Calculated properties

Q: What does r²SCAN give for Pb-doped SnO2 (P42/mnm, 2.08% of Sn sites substituted, 5.7×10²⁰ cm⁻³) (regularly spaced neutral dopants, constrained to the pristine r2SCAN cell, no SO coupling) (remark: not checked against measurements)?
A: The free-carrier-to-dopant ratio n_free/N_dop (carriers in host bands) is 0.00.

Q: What does HSE06 ΔSCF on r2SCAN geometries give for Ga_{Al}–N_{O} in α-alumina (charge +3, atom: O with 1 N at 1.49 Å and 3 Al at 1.86 to 2.18 Å, 1.5 Å from the defect) (remark: such values missed their lab check)?
A: The O 1s BE shift vs. pristine crystal is 3.80 eV.

Task: estimate the ωB97M-V//ωB97X-D3(BJ) result for gaseous Mo(C2Me2)(CO)5⁻ (in loosely held pieces, anion of: (2-butyne)pentacarbonylmolybdenum).
Answer: spin multiplicity of the ground state 2

Q: What does r2SCAN molecular dynamics give for the recoil ejection of O from the surface of (110)-oriented aluminum with 26.7 × 10¹⁴ oxygen atoms/cm² added to its bare surface (outermost surface O, 2-fold coordinated to Al, kicked straight out along the normal, lateral cell area 0.90 nm², 0 K) (remark: not checked against measurements)?
A: The outward E_kin of O after escape (estimate for 10.57 eV recoil) is 0.25 eV and the outward E_kin of O after escape (estimate for 12.87 eV recoil) is 2.99 eV.